First-principles data

Task: estimate the optB88-vdW result for MgRu2Ge2 [I4/mmm].
Answer: electronic density of states near the Fermi level (within about 0.2 eV) 0.232 states/eV per atom

Task: estimate the r2SCAN result for BiAlF6 [R-3].
Answer: lowest zone-center optical phonon frequency (negative if imaginary) 122.8 cm⁻¹

Q: What does CHGNet 0.3.0 (machine-learned potential) give for Rh2O3(II)-type In2O3 (+1.5% [010] uniaxial strain, lateral dimensions fixed)?
A: The energy relative to the unstrained structure is 1.860 meV atom⁻¹ and the σ (uniaxial, tension positive) is 3.207 GPa.

Task: estimate the r2SCAN result for Li2Be2PAs [P4mm].
Answer: ΔH_f -0.63 eV per atom